Calculated properties

[GGA-PBE] Cs2TlBiBr6 (space group Fm-3m), biaxially strained by -1.6% in the (001) plane: mass per unit volume = 4.471 g/cc, ⟨dNN⟩ = 3.156 Å, shortest Br–neighbor distance in the first coordination shell = 2.854 Å, d_max from Br to its first coordination shell = 3.192 Å, relative change in the (001) interplanar spacing = 0.468 %